Simulation summary

With r2SCAN, we obtain for AlN (P63mc) (wurtzite structure, under a constant hydrostatic pressure of 8 GPa, in shear on (0001) along [1-100], other stresses relaxed, stress and strain counted from the hydrostatic state) a shortest Al–N bond length at peak stress among bonds present in the unstrained crystal of 1.84 Å and a length of the longest original Al–N bond at the stress maximum of 1.94 Å.

Calculations on gaseous [Al(NHMe)3]2 with PBE0-D3(BJ) yield a shortest Al-N distance, centre to ligand of 1.792 Å, a longest aluminum-nitrogen distance from centre to ligand of 1.956 Å, an intrinsic atomic orbital charge on the central Al of 1.20 e, a Q_Bader of the central Al of 2.48 e and a M···M distance (M = central atom) of 2.800 Å.